In the lab, LuIn3 (Pm-3m) shows a Debye temperature of 151 K (single crystal, Grüneisen-Bloch fit to resistivity).
Task: estimate the GGA-PBEsol result for cubic LuIn3 (Pm-3m).
Answer: Poisson's ratio from the Hill-averaged bulk and shear moduli 0.302, longitudinal acoustic velocity (polycrystalline average) 3.305 km s⁻¹, S-wave velocity of the polycrystalline material 1.761 km s⁻¹ and Debye characteristic temperature from elastic data 205.7 K

Task: estimate the GGA-PBE result for orthorhombic TaWCN (Pmm2) (-1.5% [001] uniaxial strain).
Answer: longest Ta–neighbour distance in the first coordination sphere 2.243 Å and mean transverse strain ε_trans 0.339 %